First-principles data

Ca2UO5 in P21/c by r²SCAN -> bulk modulus B0 99 GPa
uranium trisilicide in Pm-3m by r²SCAN -> bulk modulus B0 122 GPa
beta-dimolybdenum nitride by r²SCAN -> bulk modulus B0 319 GPa; vs experimental value: Mo2N (phase not stated): bulk modulus 301 GPa
RuAgSn4 in I4/mcm by r2SCAN+rVV10 -> bulk modulus B0 97 GPa